First-principles data

We ran vdW-DF2 on the point defect Cd_{Bi} (8-fold site) in MgLa₃Bi₅ [P6₃/mcm, no. 193] (1 in 20) (remark: doubtful: it includes the strain energy of another functional's geometry) and found that its energy of substitution is 0.0 eV.

We ran r2SCAN+SOC on the point defect Be_{Si} in TaSi₂ [P3₂12, no. 153] (1 in 18) (remark: doubtful: it includes the strain energy of another functional's geometry) and found that its energy of substitution is 0.4 eV.

When the point defect Pt_{Pd} (next to 4 In, 6 Pd and 4 Zn) in Pd₃ZnIn₂ [P4/mmm, no. 123] (1 in 12) is calculated with GGA-PBEsol, the energy of substitution is 0.1 eV.

When the point defect As_{Te} in Ag₂SnSe₂Te [Cm, no. 8] (1 in 6) is calculated with SevenNet-l3i5 (machine-learned potential), the energy of substitution is 0.4 eV.

We ran r²SCAN on the point defect In_{Ge} in Sn₂GeSi₂ [C2/m, no. 12] (1 in 6) and found that its energy of substitution is 0.6 eV.

We ran PET-OMAD-S (machine-learned potential) on the point defect B_{Te} in PdTe₂ [P3̄m1, no. 164] (1 in 18) and found that its energy of substitution is 2.7 eV.

We ran r2SCAN+D3(BJ) on P substituting for O (next to 1 Te) in gamma-TeO2 [P212121] (1 in 16) (remark: doubtful: it includes the strain energy of another functional's geometry) and found that its energy of substitution is 4.3 eV.

When the point defect Ga_{Li} in Li₂BaMg₂Si₂ [R3̄m, no. 166] (1 in 14) is calculated with GGA-PBEsol, the energy of substitution is 0.0 eV.

We ran r²SCAN on the point defect Se_{P} in Ca₂Ni₄PAs₃ [P4̄m2, no. 115] (1 in 4) and found that its energy of substitution is 0.3 eV.

We ran GGA-PBEsol on the point defect Lu_{Y} in 3R-YCuO₂ (1 in 7) and found that its energy of substitution is 0.2 eV.

When the point defect Ge_{Mg} in akimotoite (MgSiO₃) (1 in 8) is calculated with HSE, the energy of substitution is 6.1 eV.

We ran HSE on the point defect Ge_{Si} in HfNi₂Si₂ [I4/mmm, no. 139] (1 in 18) and found that its energy of substitution is 0.7 eV.

When the point defect Pb_{Ge} in Sn₄GeSe₅ [I4, no. 79] (1 in 4) is calculated with r2SCAN+rVV10, the energy of substitution is -1.0 eV.

When the point defect Ge_{In} in InGaAl₂N₄ [P4̄2c, no. 112] (1 in 4) is calculated with PET-OMat-S (machine-learned potential), the energy of substitution is 0.1 eV.

We ran PET-OMat-S+D3(BJ) (machine-learned potential) on the point defect Cd_{Ga} in In₂Ga₂PAs₃ [P4̄m2, no. 115] (1 in 8) and found that its energy of substitution is 0.9 eV.

When the point defect Cu_{Pt} in MnPt₂Ag [P2/m, no. 10] (1 in 16) is calculated with HSE, the energy of substitution is 0.6 eV.

When the point defect Pb_{Sn} in Sr₄SnO₆ [R3̄c, no. 167] (1 in 4) is calculated with GGA-PBEsol, the energy of substitution is 2.6 eV.

We ran r²SCAN on Se substituting for Br (site 2 of 3) in CuFeBr3I [P1] (1 in 12) (remark: doubtful) and found that its energy of substitution is 1.5 eV.

We ran GGA-PBEsol on the point defect Nb_{Ti} (next to 6 N) in TiMoCN [P3̄m1, no. 164] (1 in 8) and found that its energy of substitution is 1.1 eV.

When the point defect Al_{Co} in ScFeCo₂C [P4/mmm, no. 123] (1 in 12) is calculated with HSE (remark: doubtful: it includes the strain energy of another functional's geometry), the energy of substitution is 0.2 eV.

We ran GGA-PBEsol on the point defect Pt_{Fe} in spinel MnFe₂O₄ [Fd3̄m, no. 227] (1 in 8) (remark: doubtful) and found that its energy of substitution is 3.5 eV.

We ran GGA-PBEsol on the point defect Te_{S} in Ag₃SbS₂Se₂ [C2, no. 5] (1 in 8) and found that its energy of substitution is 0.4 eV.

When the point defect I_{S} (site 2 of 3) in Re₂S₃Te [P1̄, no. 2] (1 in 18) is calculated with r2SCAN+rVV10 (remark: doubtful: it includes the strain energy of another functional's geometry), the energy of substitution is 2.4 eV.

We ran r²SCAN on Lu substituting for Y (15-fold site) in Y5Sb3 [P63/mcm] (1 in 20) and found that its energy of substitution is 0.4 eV.

When As substituting for Se (next to 3 Cd and 1 Mg) in MgCd6ZnSe8 [I-4m2] (1 in 16) is calculated with mBEEF (remark: doubtful: it includes the strain energy of another functional's geometry), the energy of substitution is 2.3 eV.

We ran MACE-MPA-0 (machine-learned potential) on the point defect Bi_{Te} (next to 1 Ti and 2 Zr) in ZrTiTe₄ [P2/m, no. 10] (1 in 16) (remark: doubtful: it includes the strain energy of another functional's geometry) and found that its energy of substitution is 1.3 eV.

We ran GGA-PBEsol on the point defect Hg_{Al} in L21 TiCu₂Al (1 in 8) and found that its energy of substitution is 0.8 eV.

We ran r2SCAN+SOC on the point defect Nb_{Zr} in Zr₂TiIn [P4/mmm, no. 123] (1 in 16) and found that its energy of substitution is 0.4 eV.

When Ge substituting for Al (site 1 of 2) in ScAlN2 [P3m1] (1 in 8) is calculated with LDA (remark: doubtful: it includes the strain energy of another functional's geometry), the energy of substitution is 4.0 eV.

We ran LDA on the point defect Se_{S} in Cs₃RbS₂ [P4̄m2, no. 115] (1 in 16) (remark: doubtful: it includes the strain energy of another functional's geometry) and found that its energy of substitution is 0.1 eV.

We ran LDA on the point defect Sb_{Sn} (10-fold site) in Pd₂AgSn₄ [R3̄m, no. 166] (1 in 16) (remark: doubtful: it includes the strain energy of another functional's geometry) and found that its energy of substitution is 0.3 eV.

We ran TM on the point defect In_{Au} in PdAuO₂ [P6₃/mmc, no. 194] (1 in 8) (remark: doubtful: it includes the strain energy of another functional's geometry) and found that its energy of substitution is -1.2 eV.